crystal	symmetry	method	hole polaron level depth (ε_pol − E_VBM) [eV]	EST (hole) [eV]
Ca4Nb2O9	P21/c	DFT-r2SCAN	2.44	1.05